With r2SCAN, we obtain for Al$_2$Cu$_9$LiZn$_7$ (R3m) a formation energy from the elements of -0.15 eV/atom.
With r²SCAN+rVV10, we obtain for AgNaSe (Cmcm) a formation energy from the elements of -0.67 eV/atom.